Crystal; Case; Theory; Remark; EB(O 1s) (adsorbate-free surface E_vac = 0, calibrated to one experimental line) [eV]; ΔEB(O 1s) relative to the substrate line [eV]
(0001)-oriented crystalline SiO2 (α-quartz) with 9.7 geminal surface hydroxyls per nm²; "surface O atom (bonded to Si, and to Zr of the adsorbate; accepting an H bond from O; 0.3 Å above the adsorbate-free surface's top heavy atom) beside reacted Zr(NMe2)4 (turned into C8H25N4Zr (with H from the slab, on O)), at a coverage of 0.70/nm²"; PBEsol ΔSCF on r2SCAN+rVV10 geometries; "its lab check passed, but had no case like this; other products may be lower"; 536.06; -1.92